Computed values

compound & space group & method & result \\
\hline
HfPd$_2$Zr & No. 38 & r2SCAN & Hf 5d electron count per atom (filled states) 2.9; Hf 5d-band center vs. E$_F$ (occupied states) -2.49 eV; Zr 4d electron count per atom (filled states) 2.9; Zr 4d-band center vs. E$_F$ (occupied states) -2.41 eV; Pd 4d electron count per atom (filled states) 9.1; Pd 4d-band center vs. E$_F$ (occupied states) -4.13 eV \\
Na3CuSe2 & R-3c & r2SCAN+rVV10 & Cu 3d electron count per atom (filled states) 9.8; mean energy of the filled copper 3d states measured from the valence band edge -1.48 eV; Se 4p electron count per atom (filled states) 5.2; mean energy of the filled selenium 4p states measured from the valence band edge -1.69 eV \\